DFT results

Calculations on a full inhibitor layer of butylamine (bound by BuNH2 → C4H10N* + ½ H2) on clean (111) facet of Cu (inhibitor coverage 6.1 nm⁻² (molecules), 1.48 nm² cell) with r2SCAN+rVV10 (remark: this method missed its lab check on layers' densities and losses; the full layer is unfavourable at 200 °C and 100 Pa) yield a mean ΔEr per molecule of -0.33 eV and a reaction energy of re-inserting the least stable molecule into the layer of -0.53 eV.
With r2SCAN+rVV10, we obtain for a full inhibitor layer of 1-hexyne (bound by BuCCH + OH* → C6H9* + H2O) on amorphous HfO2 with 6.7×10¹⁴ OH/cm² (inhibitor coverage 5.0 nm⁻² (molecules), 1.19 nm² cell) (remark: this method missed its lab check on layers' densities and losses; one patch of a glass that a learned potential made; the full layer is unfavourable at 200 °C and 100 Pa) a mean ΔEr per molecule of 0.74 eV and a reaction energy of re-inserting the least stable molecule into the layer of 0.89 eV.
With ωB97M-V//r2SCAN+rVV10, we obtain for a full inhibitor layer of CF3C2H4SH (bound by CF3C2H4SH + NH2* → C3H4SF3* + NH3) on a-Si3N4 slab terminated by NH2 (4.3 nm⁻²) and NH (4.3 nm⁻²) (inhibitor coverage 3.4 nm⁻² (molecules), 1.16 nm² cell) (remark: r2SCAN+rVV10 missed its lab check on layers' densities and losses; one patch of a glass that a learned potential made; the slab has a lower form; this layer may not form) a mean ΔEr per molecule of -0.31 eV and a reaction energy of re-inserting the least stable molecule into the layer of -0.17 eV.
With rev-vdW-DF2//r2SCAN+rVV10, we obtain for a full inhibitor layer of isopropanol (bound by iPrOH → C3H7O* + ½ H2) on clean (0001) facet of Ru (inhibitor coverage 3.8 nm⁻² (molecules), 1.57 nm² cell) (remark: r2SCAN+rVV10 missed its lab check on layers' densities and losses) a mean ΔEr per molecule of -0.94 eV and a reaction energy of re-inserting the least stable molecule into the layer of -0.72 eV.
With optB88-vdW//r2SCAN+rVV10, we obtain for a full inhibitor layer of iodoethane (bound by EtI + H* → C2H5* + HI) on amorphous Al2O3 with 7.2×10¹⁴ OH/cm² (inhibitor coverage 4.5 nm⁻² (molecules), 1.11 nm² cell) (remark: r2SCAN+rVV10 missed its lab check on layers' densities and losses; one patch of a glass that a learned potential made; the full layer is unfavourable at 200 °C and 100 Pa; the slab has a lower form) a mean ΔEr per molecule of 0.26 eV and a reaction energy of re-inserting the least stable molecule into the layer of 0.29 eV.
Calculations on a full inhibitor layer of pyridine (bound by pyridine → pyridine*) on amorphous SiO2 with 4.1×10¹⁴ OH/cm² (inhibitor coverage 2.1 nm⁻² (molecules), 1.45 nm² cell) with r2SCAN+rVV10 (remark: this method missed its lab check on layers' densities and losses; one more molecule would fit; one patch of a glass that a learned potential made; the slab has a lower form; this layer may not form) yield a mean ΔEr per molecule of -0.95 eV and a reaction energy of re-inserting the least stable molecule into the layer of -0.80 eV.
Calculations on a full inhibitor layer of trimethoxy(propyl)silane (bound by Si(nPr)(OMe)3 → SiC5H13O2* + CH2O* + ½ H2) on bare W(110) (1.48 nm² cell, 2.0 molecules per nm²) with r2SCAN+rVV10 (remark: this method missed its lab check on layers' densities and losses) yield a mean ΔEr per molecule of -2.35 eV and a reaction energy of re-inserting the least stable molecule into the layer of -2.11 eV.
Calculations on a full inhibitor layer of 1,2-ethanedithiol (bound by ethanedithiol → C2H5S2* + ½ H2) on clean (100)-oriented TiN surface (inhibitor coverage 3.4 nm⁻² (molecules), 1.78 nm² cell) with r2SCAN+rVV10 (remark: this method missed its lab check on layers' densities and losses) yield a mean ΔEr per molecule of -2.02 eV and a reaction energy of re-inserting the least stable molecule into the layer of -1.91 eV.